Simulation summary

We ran HSEsol on a (010)-oriented film of MgCaO<sub>2</sub> (thickness ≈ 9 Å, Cd substituted for the outermost Mg) and found that its ionization potential is 4.71 eV.
When VAuAg<sub>2</sub>S<sub>4</sub>(100) surface (I-42m) (5.5 Å thick layer) is calculated with PBEsol+DMFT, the largest lasting moment of a d shell in the paramagnet is 0.033 μB and the largest instantaneous moment of a d shell is 1.734 μB.
When Mn on the Y site in Y<sub>2</sub>C<sub>3</sub>N<sub>6</sub> (C2/m) (12.5% Mn doping) is calculated with DD-r2SCANH, the calculated widest gap near the Fermi level is 2.260 eV, the calculated gap between filled and empty levels is 1.991 eV, the net spin moment of the cell is 4 μB and the largest spin moment on one atom is 3.859 μB.
We ran LDA on NbMoWSSe5 (Cm) (remark: doubtful: it includes the strain energy of another functional's geometry) and found that its energy of mixing from NbMo2SSe5 and NbW2SSe5 in the Cm structure is -1.989 meV/atom.
We ran rev-vdW-DF2 on B on the C site (next to 3 Hf and 3 Zr) in Zr<sub>2</sub>Hf<sub>3</sub>C<sub>2</sub>N<sub>3</sub> (Cm) (substituted fraction x = 1/6) (remark: doubtful: it includes the strain energy of another functional's geometry) and found that its substitution energy is 1.00 eV.
We ran PBEsol+SOC on Zn<sub>2</sub>CuP<sub>2</sub>O<sub>8</sub>(001) surface (P-1) (6.1 Å thick layer) (remark: doubtful: it includes the strain energy of another functional's geometry) and found that its surface energy is 0.28 J/m².
In the lab, W2ZrO8 (P213) shows a band gap of 4.0 eV (powder). We ran mBEEF on W<sub>2</sub>ZrO<sub>8</sub> (P-3m1) and found that its calculated smallest direct gap is 3.833 eV.
We ran r²SCAN on Rh<sub>4</sub>VMg<sub>3</sub>(110) surface (P4/mmm) (6.5 Å thick layer) and found that its calculated band gap is 0.00 eV.
When the (010) surface of Cr4N (Fdd2) (6.9 Å film) is calculated with r²SCAN, the surface energy is 2.82 J/m².
When a 2D slab of PbCdI₄ (#12) (N = 2 layers) is calculated with rVV10, the cleavage energy is 0.27 J/m².
When Te on the Cl site (site 1 of 2) in AuCs<sub>4</sub>HCl<sub>2</sub> (P2/m) (substituted fraction x = 1/8) is calculated with r²SCAN, the net spin moment of the cell is 1 μB and the largest spin moment on one atom is 0.757 μB.
We ran PBEsol on Na on the Sr site in scheelite-type MoSrO<sub>4</sub> (substituted fraction x = 1/8) (remark: doubtful: the moment doesn't fit the electron count, so bands are partly filled on this k-mesh) and found that its calculated widest gap near the Fermi level is 3.679 eV and its calculated gap between filled and empty levels is 0.000 eV.
We ran r²SCAN on Cd on the La site (site 2 of 2) in W<sub>2</sub>La<sub>2</sub>O<sub>9</sub> (P-1) (substituted fraction x = 1/4) and found that its net spin moment of the cell is 1 μB and its largest spin moment on one atom is 0.475 μB.
When Cd<sub>4</sub>MgO<sub>5</sub> (I-4) is calculated with PBEsol (remark: doubtful: the gap is so narrow that the bands may be inverted), the hole mass (harmonic mean over directions) is 0.202 m_e.
We ran HSE06 on the (001) surface of PdNi2P (Cmcm) (13.0 Å film) and found that its work function is 4.20 eV.
When NbAuSe2 (P63/mmc) is calculated with PET-OMAD-S (machine-learned potential), the energy of formation is -0.59 eV per atom.
We ran r2SCAN+D3(BJ)-ATM on VTaHfC<sub>2</sub>(11-20) surface (R3m) (7.8 Å thick layer) and found that its surface energy is 3.47 J/m².
We ran r²SCAN on CoIrHfSc(110) surface (F-43m) (9.0 Å thick layer) and found that its mean distance to the nearest neighbour is 2.681 Å, its distance between the film's outermost nuclei is 7.060 Å and its shortest distance between two atoms is 2.611 Å.
When Au<sub>3</sub>InSbBi(010) surface (P2<sub>1</sub>/m) (4.1 Å thick layer) is calculated with PBEsol, the calculated band gap is 0.00 eV.
When Ge on the Si site (site 2 of 2) in SiO<sub>2</sub> (Cc) (substituted fraction x = 1/16) is calculated with PET-OMat-S (machine-learned potential), the substitution energy is 3.72 eV.
We ran MACE-MPA-0 (machine-learned potential) on SnAgLu (P6<sub>3</sub>mc) and found that its energy of formation is -0.53 eV per atom.
When Sc<sub>4</sub>SbBi<sub>3</sub>(010) surface (P2/c) (8.3 Å thick layer) is calculated with HISS, the density of states within about 0.2 eV of the Fermi level is 0.091 states/eV per atom.
We ran r²SCAN on CoNiAl (I41md) and found that its density of states within about 0.4 eV of the Fermi level is 0.613 states/eV per atom, its spin polarisation near the Fermi level is -33.44 % and its largest spin moment on one atom is 1.731 μB.
When CuNiCoAl (Pmmm) is calculated with HSE03, the net moment is 0.42 μB per atom.